formula  case  functional  remark  Bader charge of Ru (ground state) [e]  Bader charge of Ru (with the core hole, counting its charge) [e]
Ru(0001) with one hcp-bound O atom per four top-layer Ru atoms (2×2 periodicity)  surface Ru atom (bonded to H and 9 Ru; 1.2 Å below the adsorbate-free surface's top heavy atom) beside the adsorbed product of the step NH3 → NH2* + H* (NH3 dissociates at a bond to H), coverage 0.99 per nm²  r²SCAN on r²SCAN+rVV10 geometries  the product may have lower forms  0.04  -0.25